First-principles data

Task: estimate the HSE06 on r2SCAN geometries result for an O atom (bonded to 3 In; 3.88 Å from the defect) at interstitial H (charge +1; as a hydroxyl; nearest metals In at 2.6 Å, In at 2.6 Å, Zn at 3.7 Å, Zn at 3.7 Å and Zn at 3.8 Å) in underdense amorphous InGaZnO4 of density 4.75 g/cm³ (remark: such values missed their lab check; a learned potential made the glass).
Answer: ¹⁷O C_Q 6.13 MHz